At the optB88-vdW on rev-vdW-DF2 geometries level, an ordered monolayer of the phosphonic acid C10H6F17O3P (R-PO(OH)2 → RPO3* + H2, R = 1H,1H,2H,2H-perfluorodecyl) on bare Pt(111) (3 molecules per nm², 1 per cell) (remark: not checked against measurements; noisy by about 0.05 eV) shows a work function of the bare surface of 5.99 eV. At the RPBE level, CoPtO₂ (R3̄m, No. 166) (delafossite structure, in shear on (0001) along [0-110], other stresses relaxed) shows a Cauchy shear stress τ under 1.4% shear deformation of 1.08 GPa, a Cauchy shear stress τ under 3.5% shear deformation of 2.70 GPa, a Cauchy shear stress τ under 7% shear deformation of 5.47 GPa, a Cauchy shear stress τ under 10.5% shear deformation of 8.26 GPa, a Cauchy shear stress τ under 14% shear deformation of 11.2 GPa and a Cauchy shear stress τ under 17.5% shear deformation of 14.3 GPa. At the r²SCAN on r²SCAN+rVV10 geometries level, a Cl atom (in AlClHO; bonded to Al) of the adsorbed product of the step O-AlMeCl* + H2O → O-AlCl(OH)* + CH4 (earlier: AlMe2Cl monomer binds at O-H and loses Me as CH4) on (1̄11)-oriented monoclinic HfO₂ after surface hydroxylation (2.3 × 10¹⁴ terminal and 2.3 × 10¹⁴ bridging OH groups/cm²) (surface coverage 0.76 nm⁻²) (remark: the product may have lower forms) shows an initial-state Bader charge of Cl (no core hole) of -0.82 e, a Cl Bader charge (core-hole state, incl. hole charge) of 0.04 e and a ΔN_Bader of the adsorbate (core-hole state minus ground state, overestimates charge transfer) of 0.13. According to r²SCAN+rVV10, the band of the C-C stretch of CH3 bonded to C (mixed with the rock of CH3 bonded to C; one mode per cell) at the reacting site before the step O-H* + O-Ru(EtCp)* → (O)2Ru* + EtCpH (earlier: Ru(EtCp)(dmpd) binds at O-H and loses dmpd as Hdmpd; dmpd = 2,4-dimethylpentadienyl) on amorphous SiO₂ with 4.1 OH/nm² (1.5 nm² supercell) (remark: such values missed their lab check in r2SCAN+rVV10; one small patch, and a learned potential made the glass) has a harmonic vibrational frequency of 989 cm-1 and a harmonic wavenumber after deuteration (H → D) of 771 cm-1. At the r²SCAN molecular dynamics level, one impact of a neutral 35 eV Ar atom on adsorbate-free Mo(110) (perpendicular incidence, impact site 0.1 Å from the centre of the largest hollow among the top atoms, path missing one top Mo by 1.56 Å and another top Mo by 1.72 Å, slab temperature 0 K) (remark: one trajectory, not a mean) shows a maximum depth d_max of Ar below the topmost host atom (negative above it) of 0.66 Å, a closest-approach distance r_min of the projectile to any molybdenum atom of 1.69 Å and a peak recoil kinetic energy of any single Mo atom in the slab of 7.18 eV. At the PBEsol on r²SCAN geometries level, an excess Rh atom in non-crystalline Ta₂N (inserted into the largest voids, then relaxed, average over sites) (remark: the same calculation in r2SCAN missed its lab check; a learned potential made the glass; other atoms move most in some hops; an estimate, as the glass settled further at some sites; single hops understate the barrier to diffusion) shows a saddle-point energy of the lowest-barrier hop relative to bulk Rh of 1.08 eV. At the HSE06-D3(BJ) on r²SCAN+rVV10 geometries level, one S atom on free-standing monolayer 1H-WSe2 with two Se vacancies, one in each face and as close as they can be (at the transition state for passing through) (remark: bonds of the sheet break open) shows a total m_spin of 2 μB and a calculated zone-center energy gap in a periodic sheet of 79 atoms of 1.49 eV. At the r²SCAN with semicore states level, a Ga atom (bonded to 4 O at 1.82 to 1.91 Å) in amorphous GaZnO_x (Ga/Zn = 2/1) (melt-quench model no. 5, without defects) (remark: such values missed their lab check; a learned potential made the glass) shows a ⁷¹Ga quadrupolar coupling constant C_Q of 23.8 MHz.